Computed values

## bare Ru(0001) versus β-Si3N4(0001) with 6.0 OH and 6.0 NH per nm², initial uptake of tricarbonyl(trimethylenemethane)ruthenium after the inhibitor (dimethylamino)trimethylsilane (100 Pa; a layer with a one-molecule gap in each cell wherever it stays), precursor at 10 Pa
transition-state theory on r2SCAN+rVV10 (no better than guessing on published processes) results
remark: this method missed its lab check on sticking probabilities; first steps on ideal surfaces, not a film's selectivity; the limits are for a further step that takes 1 s or no time; the slab has a lower form; this approach missed its lab check on selectivity; uptake on Ru(0001) may be too high; uptake on hydroxylated Si3N4 is rough
lower limit of log10 of the uptake rate on Ru(0001) over that on hydroxylated Si3N4 (350 °C): 11.2
upper limit of log10 of the uptake rate on Ru(0001) over that on hydroxylated Si3N4 (350 °C): 12.9